Calculated properties

cubic TaTi7C8 (Fm-3m), dilute O dopant / r2SCAN meta-GGA / ΔH_sol(O on C site) -5.36 eV / C-site substitutional solution enthalpy of O at solute saturation -0.07 eV / O_C defect relaxation volume ΔV_rel -0.4 Å³
monoclinic NbZr5C5 (C2/m), dilute O dopant / r2SCAN meta-GGA / ΔH_sol(O on C site) -5.41 eV / C-site substitutional solution enthalpy of O at solute saturation 0.38 eV / O_C defect relaxation volume ΔV_rel -0.1 Å³
monoclinic Nb5ZrC5 (C2/m), dilute O dopant / r2SCAN meta-GGA / ΔH_sol(O on C site) -4.62 eV / C-site substitutional solution enthalpy of O at solute saturation 0.54 eV / O_C defect relaxation volume ΔV_rel -0.2 Å³
orthorhombic V2TiC (Cmcm), dilute O dopant / r2SCAN meta-GGA / ΔH_sol(O on C site) -3.76 eV / C-site substitutional solution enthalpy of O at solute saturation 1.80 eV / O_C defect relaxation volume ΔV_rel 0.2 Å³
tetragonal Nb4TaC4 (I4/m), dilute O dopant / r2SCAN meta-GGA / ΔH_sol(O on C site) -3.03 eV / C-site substitutional solution enthalpy of O at solute saturation 1.05 eV / O_C defect relaxation volume ΔV_rel -1.0 Å³
AlV4C3 MAX phase, dilute O dopant / r2SCAN meta-GGA / ΔH_sol(O on C site) -3.12 eV / C-site substitutional solution enthalpy of O at solute saturation 2.27 eV / O_C defect relaxation volume ΔV_rel 1.8 Å³
Nb4AlC3 (P63/mmc), dilute O solute / r2SCAN meta-GGA / ΔH_sol(O on C site) -3.46 eV / C-site substitutional solution enthalpy of O at solute saturation 1.73 eV / O_C defect relaxation volume ΔV_rel 1.3 Å³
TaV2C (Cmcm), dilute O solute / r2SCAN meta-GGA / ΔH_sol(O on C site) -2.74 eV / C-site substitutional solution enthalpy of O at solute saturation 1.72 eV / O_C defect relaxation volume ΔV_rel 0.6 Å³